Calculated properties

We ran SCAN on hexagonal Zr4InAlN2 (space group P-6m2) and found that its near-Fermi-level density of states (DOS, window half-width ≈ 0.2 eV) is 0.362 states/eV per atom.

We ran DFT (PBEsol) on tetragonal TiVO4 (space group I-4m2) (in the unit cell of TiNbO4) and found that its near-Fermi-level density of states (DOS, window half-width ≈ 0.2 eV) is 0.615 states/eV per atom, its spin polarisation of the electronic states near the Fermi level is 98.69 % and its maximum local spin moment is 1.011 μ_B.

When Sr2BiTaO6 (space group Amm2) (+2% biaxial strain in the (010) plane, other dimensions held) is calculated with LAK, the calculated min. direct gap is 1.985 eV.

We ran WC on omeiite (OsAs2) (space group Pnnm) and found that its bulk modulus B0 is 183 GPa.

When hexagonal Cs3Cl2Br (space group P-6m2) is calculated with DFT (PBE), the bulk modulus B0 is 11 GPa.

We ran DFT-LDA on SnGeO4 (space group Cmmm) (+1% biaxial strain in the (001) plane) and found that its V/N is 11 Å3/atom.

We ran PW91 on CsKPtF6 (space group F-43m) and found that its calculated min. direct gap is 2.760 eV.

When orthorhombic AlCu (space group Pmmn) ((010) in-plane biaxial strain of +3.6%, no out-of-plane cell relaxation) is calculated with EAM (force field) (remark: doubtful: it relaxed to a cell whose proportions differ from the given one's by over 8%; without LO-TO splitting), the top zone-centre optical mode is 248 cm⁻¹.

We ran DFT (PBE) on hexagonal AuAlS2 (space group P6_3/mmc) (remark: without LO-TO splitting) and found that its top zone-centre optical mode is 482 cm⁻¹.

We ran DFT (PBE) on trigonal Si3C2Sn (space group P3m1) (+2.4% (0001) biaxial strain) and found that its near-Fermi-level density of states (DOS, window half-width ≈ 0.2 eV) is 0.056 states/eV per atom, its energy relative to the unstrained structure is 11.88 meV per atom and its mean in-plane stress (negative in compression) is 4.911 GPa.

We ran r2SCAN meta-GGA on trigonal PtSTe (space group P3m1) (pressure: 1.5 GPa) and found that its near-Fermi-level density of states (DOS, window half-width ≈ 0.2 eV) is 0.227 states/eV per atom and its average band velocity magnitude at EF is 4.732 10⁵ m/s.

We ran LAK on hexagonal PrRu3C2 (space group P6/mmm) and found that its spin polarisation of the electronic states near the Fermi level is 77.19 % and its maximum local spin moment is 1.991 μ_B.